Formula & Space group & Functional & Result \\
\hline
CaAs₂O₆ & P-31m, no. 162 & r2SCAN & average phonon frequency of the Ca atoms 208 cm⁻¹; average phonon frequency of the As atoms 322 cm⁻¹; average phonon frequency of the O atoms 513 cm⁻¹ \\
RbAu(SO4)2 & P-1 & r2SCAN & electron polaron coupling constant α 10.5; Fröhlich polaron coupling constant for holes 6.70; average ħω_LO 34 meV \\